formula  symmetry  case  functional  result
IrPt2PdSi4  Pm  +1% biaxial strain in the (001) plane  r2SCAN meta-GGA  lattice parameter along the a axis 5.579 Å; cell length b 3.597 Å; c-axis lattice parameter 5.960 Å; density ρ 11.12 g/cc; mean NN distance 2.414 Å; shortest center-to-vertex distance in the Pd coordination polyhedron 2.418 Å
ZrHf₂SiO₈  P2, monoclinic  -  GGA-PBE  ΔEf -3.20 eV/atom
In₄PSb₃  Amm2, orthorhombic  -  PET-OMat-S (machine-learned potential)  GH 18.92 GPa; modulus of elasticity (Hill average) 49.17 GPa
L1₁-ordered CuPt  -  under biaxial strain of +1% in the (0001) plane, other dimensions fixed  PET-OMAD-S (machine-learned potential)  energy relative to the unstrained structure 4.000 meV per atom; mean in-plane stress σ∥ (positive = tensile) 4.628 GPa
Ga₃In₂As₅  C2, monoclinic  uniaxial [100] strain of -2.4%  GGA-PBEsol  maximum first-shell Ga–neighbour separation r_max 2.465 Å; strain averaged over the two transverse directions 0.770 %
GeY2Sb2Te7  P3m1  +3% biaxial strain in the (0001) plane  rev-vdW-DF2  energy relative to the unstrained structure 11.91 meV per atom; mean in-plane stress σ∥ (positive = tensile) 1.923 GPa
GaAlCdS₄  P2, monoclinic  uniaxial [100] strain of -1%  HSE06@PBE  calculated smallest direct gap 3.425 eV
FeSr₂O₃Cl  P4/nmm, tetragonal  ferromagnetic  GGA-PBEsol  net magnetization 0.62 Bohr magnetons per atom